r²SCAN with HSE06 band edges run on RhSi/CdTe(001) (remark: this method failed a lab check: a barrier's change between two contacts on one III–V crystal; this method failed a lab check: a barrier's change between two nitrides or other such compounds on Si or Ge) finished: ΦBn = 0.25 eV, ΦBp = 0.99 eV